DFT results

## InGaZnO4 (amorphous), In atom (bonded to 5 O at 2.05 to 2.42 Å), defect-free, quenched sample 6
r²SCAN with semicore states results
remark: such values missed their lab check, which had only other elements; a learned potential made the glass
¹¹⁵In NMR quadrupolar coupling parameter C_Q: 237 MHz